| Formula | Symmetry | System | Theory | Remark | Result |
|---|---|---|---|---|---|
| wurtzite GaN | P63mc | Mn on Ga's site next to Sn on Ga's site, in its lowest form at each charge | r2SCAN | not checked against measurements | minimum principal component of the elastic dipole tensor, charge state +1, Fermi level at the valence band maximum (positive for expansion) 4.6 eV; P2 (principal elastic dipole components ordered P1 ≤ P2 ≤ P3, positive = expansive), q = +1, EF = E_VBM 11.4 eV; highest elastic dipole principal value for the defect with charge +1, Fermi level at the top of the valence band (expansion positive) 14.7 eV |
| ferroelectric orthorhombic hafnium(IV) oxide | - | Si_Hf-Sc_Hf, energetically preferred configuration in each charge state | HSE06 | the pair may not be bound; not checked against measurements | minimum principal component of the elastic dipole tensor, charge state -3, Fermi level at the valence band maximum (positive for expansion) 9.4 eV; P2 (principal elastic dipole components ordered P1 ≤ P2 ≤ P3, positive = expansive), q = -3, EF = E_VBM 12.4 eV; highest elastic dipole principal value for the defect with charge -3, Fermi level at the top of the valence band (expansion positive) 22.7 eV |
| α-quartz silicon(IV) oxide | P3221, #154 | S_O-Ga_Si, energetically preferred configuration in each charge state | r2SCAN | not checked against measurements | minimum principal component of the elastic dipole tensor, charge state -1, Fermi level at the valence band maximum (positive for expansion) 3.5 eV; P2 (principal elastic dipole components ordered P1 ≤ P2 ≤ P3, positive = expansive), q = -1, EF = E_VBM 5.6 eV; highest elastic dipole principal value for the defect with charge -1, Fermi level at the top of the valence band (expansion positive) 12.6 eV |